Calculated properties

reaction Ti(CH3CH(CH3)O)2* → Ti(CH3CH(CH3)O)(CH3C(CH3)O)* + H* on Al-terminated Al3Ti(110) by harmonic transition-state theory on RPBE//rev-vdW-DF2 (remark: the program warned about an electronic state; the barrier may be too low, as DFT didn't follow the whole path) => lg(k_rev/s⁻¹) at 300 °C, site-normalised, unit coverages 11.3
N–Te pair (neutral atoms, isolated), lowest-lying state found, rV(r)/(Z_1Z_2) in atomic units by scalar-relativistic r2SCAN (remark: not checked against measurements) => screening function at r = 1.6 Å -0.000368, screening function at r = 1.8 Å -0.000957
H_O substitution in the W(110)/amorphous HfO₂/W(110) sandwich containing 6.2 extra O per nm², interface 1, 1.3 Å from the electrode's outermost plane, site bonded to 1 Hf and 2 W, 8.8×10¹³ /cm² by DFT (PBEsol) (remark: one site in one model; not checked against measurements) => defect formation energy for electrons exchanged with the electrode Fermi level, with respect to H₂ and O₂ molecules 3.59 eV
Ir(C₂H₅)(CO)₃* + H* → Ir(CO)₃* + C₂H₆* on Ir(111) by optB88-vdW//rev-vdW-DF2 (remark: this method puts whole depositions too far uphill; a ligand is bound by another atom than usual) => reaction energy at infinite separation of the adsorbed species -0.03 eV
adsorbate-free W(110), Si atom (in SiH; bonded to H, and to 4 W of the surface) of reacted SiH2Cl2 (split into SiH2 (on W) and 2 × Cl (on W)), adsorbate coverage of 0.88 per nm² by r2SCAN ΔSCF on r2SCAN+rVV10 geometries (remark: its lab check passed, but had no case like this; other products may be lower) => silicon 2p3/2 electron binding energy below the Fermi level after calibration against a single experimental peak 99.34 eV
an isolated pair of neutral Sb and Ir atoms, lowest electronic state found, relative to the separate atoms by scalar-relativistic CCSD(T) (remark: not checked against measurements; lacks spin-orbit coupling, which matters here) => interatomic potential at 1.8 Å 4.454 eV, interatomic potential at 2 Å -1.201 eV, interatomic potential at 2.2 Å -2.927 eV
aqueous oxidation of the Si-Si bond of SiH2-SiH2 in the ring SiH2(SiH2)3 (a cluster model of amorphous silicon) by peracetic acid, microsolvated by 3 additional H2O, c(etchant) = 1 mol/L, oxidation in multiple steps by r2SCAN-D4/SMD//B3LYP-D4 (remark: this method missed its lab check; the change with temperature is unreliable) => log10 of the reaction rate per bond in 1/s from the Eyring equation at 80 °C with 1 M etchant 1.7
MoOCl₄ adsorbed on TiN(111) whose next N layer is made up entirely of O, with one H per three O, attached to O, adsorbed as the whole molecule, 1.08 per square nanometre by r2SCAN+rVV10 (remark: an idealized termination; a bond of the surface opens) => Q_Bader(adsorbate), net -1.44 e, work function shift upon adsorption 2.15 eV, absolute net spin population of the adsorbate from Hirshfeld analysis 1.23 Bohr magnetons
He–Sc pair (neutral atoms, isolated), lowest state found, E(AB) − E(A) − E(B) by scalar-relativistic PBE0 (remark: not checked against measurements) => interatomic potential at 2 Å 0.546 eV, interatomic potential at 2.2 Å 0.401 eV, interatomic potential at 2.4 Å 0.297 eV, interatomic potential at 2.6 Å 0.214 eV, interatomic potential at 2.8 Å 0.149 eV, interatomic potential at 3 Å 0.099 eV
amorphous HfO₂ surface bearing 6.7 OH groups per nm², bis(ethylcyclopentadienyl)ruthenium adsorbed on a full inhibitor layer of butanethiol (bound by BuSH + OH* → C4H9S* + H2O; 3.3 per nm²), less one molecule per cell,, slab cell with a surface area of 1.19 nm² by transition-state theory on r2SCAN+rVV10 (remark: not checked against measurements; one patch of a glass that a learned potential made; with estimated vibrations) => Arrhenius activation energy for molecular desorption (250 °C) 0.94 eV, lg(A/s⁻¹) for desorption of the undissociated molecule, T = 250 °C 18.2, log10 of the molecular desorption rate constant in s⁻¹ at 150 °C 7.1, log10 of the molecular desorption rate constant in s⁻¹ at 250 °C 9.2, log10 of the molecular desorption rate constant in s⁻¹ at 350 °C 10.6
clean Si(001)-(2×1) surface, gain peak (mostly the symmetric C-H stretch of CH3 bonded to Si) in the infrared difference spectrum (after less before, reacting groups only, field normal to the surface, 20 cm-1 line width) of the step SiH3CH3(g) → SiH2CH3* + H* (at neighbouring atoms of two dimers in one row (bare Si and bare Ge)), A_cell = 2.4 nm² by r2SCAN+rVV10 (remark: not checked against measurements; this method's intensities are noisy on Si and Ge, and weak ones by twofold or more; the product may have lower forms) => IR intensity gained per cell (single-line equivalent at equal height) 2.6 km/mol
TiN(001)/a-HfO₂/TiN(001) (+5.2 O/nm²), O atom (bonded to 1 B at 1.38 Å and 2 Hf at 2.15 to 2.26 Å; bonded to the added B; 3.5 Å into the amorphous HfO2 from the electrode's outer plane) at interstitial B (2.4 Å into the amorphous HfO2 from the electrode's outer plane) in a stack by PBEsol ΔSCF on r2SCAN geometries (remark: atoms' shifts narrowly missed their lab check; one small model of the interface; the stack has a lower, rebuilt form; includes a wider rearrangement of the stack; the oxide's binding energies are probably too high) => O 1s CEBE (zero at E_F, scale calibrated to one measured line) 531.47 eV
OH⁻ attack on an InCl₂(H₂O)-SbH₂ cluster representing InSb with In–Sb bond rupture in aqueous medium, microsolvated by 3 additional H2O, c(etchant) = 1 mol/L, bond hydrolysis by ωB97M-V/SMD//B3LYP-D4 (remark: this method missed its lab check; includes the metal's uptake of water; the metal may hold too few waters) => electronic complexation energy (reactant complex minus separated reactants) -111.7 kJ/mol, electronic energy of the intermediate relative to the separated reactants (with the bond broken and no new group other than water on the metal) -10.5 kJ/mol, ΔE(TS2, H transfer) relative to separated reactants 22.9 kJ/mol, E_el(product complex) − E_el(separated reactants) -46.9 kJ/mol
the reaction WF6* → WF5* + F* on Si-terminated tetragonal WSi2(112) by RPBE//rev-vdW-DF2 (remark: this method puts whole depositions too far uphill) => reaction energy at infinite separation of the adsorbed species -1.07 eV
electron-attachment-induced fragmentation of vapor-phase Hf(O)H into HfH⁻ and neutral O by r2SCAN-D4//ωB97X-D3(BJ) (remark: not checked against measurements) => reaction threshold energy from thermochemistry at 0 K 7.58 eV
amorphous In-Ga-Zn-O (In:Ga:Zn = 1:3:2), Ga atom (neighbours O at 1.83, 1.85, 1.97 and 2.23 Å; H at 1.56 Å; nearest metal Zn at 3.02 Å; 1.56 Å from the defect) at an O vacancy holding two H (charge 0; as two H on metals; the missing O was bonded to 2 Ga and 1 Zn; nearest metals Ga at 1.9 Å, Ga at 2.0 Å, Zn at 2.2 Å, Ga at 3.1 Å and Ga at 3.2 Å) by LAK ΔSCF on r2SCAN geometries (remark: not checked against measurements; a learned potential made the glass) => ΔE_B(Ga 2p) with respect to the pristine-film Ga average -0.36 eV
near-interface V_O at the 4H-SiC(1-100)/SiO₂ interface, a-SiO₂ side, 2.6 Å from interface 2, site with 2 Si nearest neighbors by hybrid DFT (HSE06) (remark: one site in one model; a metastable level; this method missed its lab check) => optical charge-transition level from charge +2 to +1, relative to the 4H-SiC VBM 2.70 eV, relaxation energy after the vertical transition from charge +2 to +1 2.20 eV, configuration-coordinate difference ΔQ between the +2 and +1 charge states 5.3 amu^½ Å
the aqueous conversion of [Ce(C6H4O2)(OH)(H2O)4] (distorted pentagonal bipyramidal, doublet, ligand bound by 2 phenolic O) to [Ce(C6H4O2)(OH)(H2O)3] (trigonal prismatic, doublet, ligand bound by 2 phenolic O), balanced by liquid water; ligand, in any protonation state: catecholate by LC-ωPBE-D3(BJ)/SMD//B3LYP-D4 with no outer waters (remark: not checked against measurements) => standard ΔG at 25 °C -7.7 kJ/mol
ferroelectric orthorhombic (Pca2_1) ZrO₂ with 1.56% uncompensated oxygen vacancies (per O site), homogeneous switching via polar/spacer layer exchange, stress-free Zr₃₂O₆₃ cell by DFT (r2SCAN) (remark: the same calculation in r2SCAN+rVV10 missed its lab check; real films switch at far lower fields) => homogeneous-switching coercive field from the path's steepest slope, forward 10.6 MV/cm, E_c,int from the path's maximum slope, backward direction 8.2 MV/cm
CH3 adsorbed on Mo(110) by r2SCAN+rVV10//rev-vdW-DF2 (remark: the same calculation in rev-vdW-DF2 missed its lab check on binding energies) => free energy of adsorption with harmonic vibrational contributions at 200 °C and 10 Pa -1.42 eV, free energy of adsorption with harmonic vibrational contributions at 300 °C and 10 Pa -1.17 eV, free energy of adsorption with harmonic vibrational contributions at 400 °C and 10 Pa -0.92 eV
the reaction H2O* + I* → HI* + OH* on Al-terminated θ-CuAl2(001) by rev-vdW-DF2 (remark: not checked against measurements) => reaction energy at infinite separation of the adsorbed species 0.48 eV
SiO2 on Si0.75Ge0.25(110) strained to Si, O atom (bonded to 2 Si at 1.61 Å with an angle of 142°; 4.1 Å from the defect's centre; 3.6 Å into the amorphous SiO2 from the interface) at a Si dangling bond (backed by three O) (charge 0; spin moment 1 μB; 4.3 Å into the amorphous SiO2 from the interface) in a stack by PBEsol ΔSCF on HSE06 geometries (remark: atoms' shifts narrowly missed their lab check; one small model of the interface) => initial-state term of the O 1s XPS chemical shift, measured from the mean peak position within the amorphous SiO₂ layer of the model without the defect -0.02 eV, final-state term in ΔE_B(O 1s), taking the interior mean of the defect-free amorphous SiO₂ as zero -0.13 eV
shorted MIM structure with TiN(001) plates and a (001)-oriented P4mm PbTiO₃ insulator, 17 cation planes thick, ending in PbO, rock-salt TiN strained to fit the film, abrupt single-domain model, planes counted from the interface that the polarization points away from by r2SCAN+rVV10 (remark: not checked against measurements; the electrode is strained by up to 8.1%) => g(E_F) for cation layer 1 0.095 per eV per cation, g(E_F) for cation layer 2 0.49 per eV per cation, g(E_F) for cation layer 3 0.0090 per eV per cation, g(E_F) for cation layer 4 0.34 per eV per cation, g(E_F) for cation layer 5 0.0027 per eV per cation, g(E_F) for cation layer 6 0.20 per eV per cation
Si nitride Si-N scission by HF (Si(NH₂)₃-NHSi(OH)₃ cluster, aqueous phase), with 3 extra explicit water molecules and 1 M etchant, via an associative route by ωB97M-V/SMD//B3LYP-D4 (remark: this method missed its lab check; probably overstates the barrier, as another protonated group would leave first; ωB97M-V's Si-N barriers are far below those from measured etch rates) => gas-phase electronic contribution to ΔG‡ at 25 °C 40.9 kJ/mol, continuum solvation term of the activation Gibbs energy ΔG‡ at 25 °C 8.1 kJ/mol, ZPE contribution to ΔG‡ at 25 °C -10.2 kJ/mol, thermal enthalpy contribution to the Gibbs free energy of activation at 25 °C -2.9 kJ/mol, −TΔ‡S (25 °C) 5.5 kJ/mol